First-principles data

| compound | symmetry | lab value | theory | computed least direct gap [eV] | computed band gap with spin-orbit coupling [eV] | density [g/cm³] | energy above competing phases [meV/atom] |
|---|---|---|---|---|---|---|---|
| wurtzite BeTe | P63mc | BeTe (F-43m): band gap 2.8 eV; BeTe (zinc blende, F-43m): smallest direct gap 4.1 eV (300 K, optical reflection); BeTe (zincblende, F-43m): density 5.09 g/cm³ (calculated (X-ray) density) | HSE06+D3 | 3.67 | 2.42 | 5.34 | 7 |